{"formula": "Ba2LaNi3O7", "sg": "Pmmm, No. 47", "xc": "r2SCAN", "K0 [GPa]": 130}
{"formula": "ScTiRu2", "sg": "Fm-3m, No. 225", "xc": "r2SCAN", "formation enthalpy [eV/atom]": -0.70}